1. Sr<sub>2</sub>V<sub>3</sub>O<sub>9</sub>(110) surface (Cc, no. 9): r2SCAN+U+rVV10 (remark: may be polar) surface energy 0.97 J/m2
2. Mg<sub>2</sub>SnGeP<sub>4</sub> (I-4, no. 82), substitutional aluminum impurity at the tin site (Al<sub>Sn</sub>): the study of a defect (r2SCAN, against HSE06's band edges) defect's formation energy in mid-gap, under the growth that favours it 0.41 eV, defect's formation energy in mid-gap on its cheapest site, under the growth that favours it 0.41 eV
3. Ca<sub>10</sub>AlTi<sub>8</sub>NbSi<sub>10</sub>O<sub>50</sub> (P-1, no. 2): r2SCAN+U, scaled to measurement energy of Mn²⁺'s emission from r2SCAN+U 1.95 eV
4. Mn2Ga2S5 (P-3m1): r2SCAN+rVV10 volume 19.7 Å³/atom
5. MgGeTeO6 (P42nm), (100) surface: DFT (r2SCAN) ionization energy 8.24 eV
6. holmium aluminate (HoAlO<sub>3</sub>) (Pnma, no. 62), (100) surface: DFT (r2SCAN) surface energy 1.75 J/m2
7. strontium subnitride (Sr<sub>2</sub>N) (R-3m, no. 166): rev-vdW-DF2 barrier to sliding 0.69 meV/Å², barrier to sliding, at the harder gap if there are two 0.69 meV/Å²
8. Sr<sub>2</sub>Zn<sub>2</sub>As<sub>3</sub> (C2/m, no. 12): hybrid DFT (HSE06) calculated band gap 0.67 eV
9. CdZn2O3 (Cmc21): hybrid DFT (HSE06) calculated least direct gap 1.86 eV
10. KPb<sub>3</sub>Te<sub>4</sub>(221) surface (Cmmm, no. 65), terminated at a different atomic plane: r2SCAN+rVV10 surface energy 0.36 J/m2
11. Pt<sub>2</sub>Sn(103) surface (I4/mmm, no. 139): DFT (r2SCAN) surface energy 1.25 J/m2
12. Zr<sub>4</sub>Co<sub>3</sub>Ni(110) surface (Im-3m, no. 229), slab: large: DFT (r2SCAN) adsorption energy of H by r2SCAN -0.96 eV, adsorption energy of S by r2SCAN -3.11 eV, adsorption energy of H less that of S by r2SCAN 2.15 eV
13. epsilon-titanium monoxide(10-11) surface: DFT (r2SCAN) surface energy 1.73 J/m2
14. Y<sub>2</sub>NiAl<sub>4</sub>Si<sub>2</sub> (I4/mmm, no. 139): DFT (r2SCAN) bulk modulus 101 GPa
15. Hf4TaC5 (R-3m), neutral C vacancy, C-rich: DFT (r2SCAN) formation energy 1.04 eV
16. TaW<sub>7</sub> (P4/mmm, no. 123): DFT (r2SCAN) volume 16.1 Å³/atom
17. Sr<sub>2</sub>Ga(101) surface (Pnma, no. 62): r2SCAN+rVV10 surface energy 0.47 J/m2
18. Ba<sub>6</sub>RhAu<sub>3</sub>(10-2) surface (P2<sub>1</sub>/c, no. 14): DFT (r2SCAN) surface energy 0.45 J/m2
19. Hf<sub>3</sub>Te<sub>2</sub> (I4/mmm, no. 139), scheme: MBD-FI, parts: layers: HSE06 without dispersion (on r2SCAN+D4's structures) exfoliation energy in HSE06 without a dispersion term 3.1 meV/Å²
20. RbLiSnO2 (C2/m), (001) surface: r2SCAN+rVV10 semilocal electron affinity 2.98 eV, semilocal ionisation energy 5.31 eV
21. Gd<sub>2</sub>GeB<sub>2</sub>O<sub>8</sub>(110) surface (Pbcn, no. 60): DFT (r2SCAN) surface energy 1.14 J/m2
22. Pb<sub>7</sub>In<sub>16</sub>ZrO<sub>40</sub> (Fmm2, no. 42): DFT (r2SCAN) formation energy -1.60 eV/atom
23. CaMg(AsO4)F (C2/c): r2SCAN+rVV10 density 3.85 g/cm³, energy above competing phases -34 meV/atom, cohesive energy 5.20 eV/atom; vs measured: density 3.77 g/cm³ (tilasite, single crystal)
24. ThHf<sub>2</sub>N<sub>4</sub>(201) surface (Pnma, no. 62): DFT (r2SCAN) surface energy 1.73 J/m2